Computed values

Formula & Space group & System & Method & Remark & Midgap formation energy [eV] \\
\hline
CdCu$_{2}$Se$_{2}$SiTe$_{2}$ & Fmm2, #42 & Ni$_{\mathrm{Cu}}$, at the defect's most favorable μ limit & r2SCAN+rVV10 with HSE06 band edges & - & 1.12 \\
Ca2Bi2Se5 & P-3m1 & F on Se's site, site 2d at 1/3 2/3 0.8, in the growth that favours it most & r2SCAN+rVV10 with HSE06 band edges & further charges may be stable & 1.17 \\